Crystal & Symmetry & Method & Remark & Result \\
\hline
KNbO8P2 & No. 14 & r²SCAN & - & elastic constant (C46) -0.2 GPa \\
CrZnMg14O16 & No. 47 & r2SCAN+U & - & elastic constant (C44) 141 GPa; elastic constant (C55) 139 GPa; elastic constant (C66) 148 GPa \\
IrSrO3 & No. 15 & r²SCAN & elastically unstable & elastic constant (C46) 14.0 GPa \\
Ti2InSr3O9 & No. 164 & r²SCAN & - & elastic constant (C11) 269 GPa; elastic constant (C12) 100 GPa; elastic constant (C13) 107 GPa; elastic constant (C33) 251 GPa; elastic constant (C44) 75.1 GPa; elastic constant (C14) -5.5 GPa \\
Pt2NiY & No. 123 & r²SCAN & - & elastic constant (C11) 241 GPa; elastic constant (C12) 118 GPa; elastic constant (C13) 131 GPa; elastic constant (C33) 258 GPa; elastic constant (C44) 82.9 GPa; elastic constant (C66) 96.5 GPa \\
Ba2InSbP & P21/m & r2SCAN+rVV10 & - & elastic constant (C44) 10.1 GPa; elastic constant (C55) 11.4 GPa; elastic constant (C66) 11.8 GPa; elastic constant (C15) 3.3 GPa; elastic constant (C25) 0.2 GPa; elastic constant (C35) 2.1 GPa \\
ScZrAu2Ga2 & P-6m2 & r²SCAN & - & elastic constant (C11) 228 GPa; elastic constant (C12) 99.9 GPa; elastic constant (C13) 92.2 GPa; elastic constant (C33) 129 GPa; elastic constant (C44) 60.6 GPa \\
Cr3GaS5 & No. 1 & r²SCAN & - & elastic constant (C44) 26.0 GPa; elastic constant (C55) 42.3 GPa; elastic constant (C66) 23.6 GPa; elastic constant (C14) 0.6 GPa; elastic constant (C15) 0.0 GPa; elastic constant (C16) 0.2 GPa \\
Pd25Ge9 & No. 147 & r²SCAN & - & elastic constant (C11) 216 GPa; elastic constant (C12) 140 GPa; elastic constant (C13) 149 GPa; elastic constant (C33) 223 GPa; elastic constant (C44) 37.6 GPa; elastic constant (C14) 3.3 GPa \\
In3Au2Mg8 & No. 65 & r²SCAN & - & elastic constant (C11) 82.1 GPa; elastic constant (C12) 41.9 GPa; elastic constant (C13) 35.7 GPa; elastic constant (C22) 59.3 GPa; elastic constant (C23) 37.5 GPa; elastic constant (C33) 72.5 GPa \\
NbZr3Hf3N8 & No. 166 & r²SCAN & - & elastic constant (C11) 465 GPa; elastic constant (C12) 132 GPa; elastic constant (C13) 146 GPa; elastic constant (C33) 437 GPa; elastic constant (C44) 186 GPa; elastic constant (C14) -27.3 GPa \\
tetragonal tungsten bronze Ta5Ba3O15 & - & r²SCAN & - & elastic constant (C11) 333 GPa; elastic constant (C12) 116 GPa; elastic constant (C13) 84.6 GPa; elastic constant (C33) 468 GPa; elastic constant (C44) 81.1 GPa; elastic constant (C66) 118 GPa \\
Ni2ZrCa & No. 123 & r²SCAN & - & elastic constant (C11) 145 GPa; elastic constant (C12) 62.7 GPa; elastic constant (C13) 40.3 GPa; elastic constant (C33) 141 GPa; elastic constant (C44) 26.4 GPa; elastic constant (C66) 44.9 GPa \\
Zn3Rh2Hf3 & No. 189 & r²SCAN & - & elastic constant (C11) 174 GPa; elastic constant (C12) 104 GPa; elastic constant (C13) 118 GPa; elastic constant (C33) 175 GPa; elastic constant (C44) 68.6 GPa \\
Sr4GeN4 & No. 14 & r²SCAN & - & elastic constant (C44) 19.9 GPa; elastic constant (C55) 46.0 GPa; elastic constant (C66) 43.8 GPa; elastic constant (C15) 2.1 GPa; elastic constant (C25) 9.5 GPa; elastic constant (C35) 5.9 GPa \\
CdSrGeS4 & No. 40 & r2SCAN+rVV10 & - & elastic constant (C44) 26.9 GPa; elastic constant (C55) 19.4 GPa; elastic constant (C66) 16.8 GPa \\
PtCeBa2O6 & No. 225 & r²SCAN & - & elastic constant (C11) 282 GPa; elastic constant (C12) 89.0 GPa; elastic constant (C44) 52.8 GPa \\
C12H10Cu3N36O2 & No. 2 & r2SCAN+rVV10 & - & elastic constant (C11) 67.2 GPa; elastic constant (C12) 17.4 GPa; elastic constant (C13) 34.7 GPa; elastic constant (C22) 62.4 GPa; elastic constant (C23) 36.7 GPa; elastic constant (C33) 142 GPa \\
RhSe2 & No. 62 & r²SCAN & - & elastic constant (C44) 36.4 GPa; elastic constant (C55) 51.3 GPa; elastic constant (C66) 45.8 GPa \\
Au3Ge2Bi2 & No. 12 & r2SCAN+rVV10 & - & elastic constant (C44) 10.3 GPa; elastic constant (C55) 13.4 GPa; elastic constant (C66) 6.6 GPa; elastic constant (C15) -14.8 GPa; elastic constant (C25) -11.7 GPa; elastic constant (C35) -0.3 GPa \\
AlFe2Y & No. 51 & r²SCAN & - & elastic constant (C11) 180 GPa; elastic constant (C12) 63.5 GPa; elastic constant (C13) 30.6 GPa; elastic constant (C22) 172 GPa; elastic constant (C23) 56.9 GPa; elastic constant (C33) 163 GPa \\
B33 ZrNi & Cmcm & r²SCAN & - & elastic constant (C44) 91.0 GPa; elastic constant (C55) 70.1 GPa; elastic constant (C66) 8.4 GPa \\
Zr5CuSn3 & P63/mcm & r²SCAN & - & elastic constant (C11) 223 GPa; elastic constant (C12) 83.7 GPa; elastic constant (C13) 58.2 GPa; elastic constant (C33) 215 GPa; elastic constant (C44) 65.0 GPa \\
InPb2I5 & No. 140 & r2SCAN+rVV10 & - & elastic constant (C11) 35.9 GPa; elastic constant (C12) 18.0 GPa; elastic constant (C13) 12.9 GPa; elastic constant (C33) 30.1 GPa; elastic constant (C44) 8.4 GPa; elastic constant (C66) 17.2 GPa \\
ZnPtSrBa & No. 160 & r2SCAN+rVV10 & - & elastic constant (C11) 57.8 GPa; elastic constant (C12) 31.5 GPa; elastic constant (C13) 10.7 GPa; elastic constant (C33) 29.4 GPa; elastic constant (C44) 4.7 GPa; elastic constant (C14) 1.6 GPa \\
Gd(C2O4)Cl·3H2O & No. 14 & r2SCAN+rVV10 & - & elastic constant (C11) 74.8 GPa; elastic constant (C12) 24.8 GPa; elastic constant (C13) 38.8 GPa; elastic constant (C22) 36.7 GPa; elastic constant (C23) 25.3 GPa; elastic constant (C33) 82.3 GPa \\
WCu2O5 & No. 12 & r²SCAN & - & elastic constant (C11) 109 GPa; elastic constant (C12) 45.3 GPa; elastic constant (C13) 69.6 GPa; elastic constant (C22) 98.2 GPa; elastic constant (C23) 50.8 GPa; elastic constant (C33) 165 GPa \\
Ag2AsTeS4 & No. 1 & r2SCAN+rVV10 & - & elastic constant (C24) 3.2 GPa; elastic constant (C25) 1.8 GPa; elastic constant (C26) 4.9 GPa; elastic constant (C34) 0.1 GPa; elastic constant (C35) 3.5 GPa; elastic constant (C36) 1.0 GPa \\
shirokshinite (Mg2NaKSi4O10F2) & - & r²SCAN & - & elastic constant (C44) 7.8 GPa; elastic constant (C55) 3.1 GPa; elastic constant (C66) 76.1 GPa; elastic constant (C15) 1.1 GPa; elastic constant (C25) -0.8 GPa; elastic constant (C35) 0.2 GPa \\
inverse spinel Ga2NiO4 & No. 91 & r2SCAN+U & - & elastic constant (C11) 353 GPa; elastic constant (C12) 120 GPa; elastic constant (C13) 167 GPa; elastic constant (C33) 299 GPa; elastic constant (C44) 115 GPa; elastic constant (C66) 68.2 GPa \\
okayamalite (Ca2SiB2O7) & - & r²SCAN & - & elastic constant (C11) 314 GPa; elastic constant (C12) 107 GPa; elastic constant (C13) 78.3 GPa; elastic constant (C33) 254 GPa; elastic constant (C44) 79.0 GPa; elastic constant (C66) 113 GPa \\
Al4Ta & No. 87 & r²SCAN & elastically unstable & elastic constant (C16) 3.9 GPa \\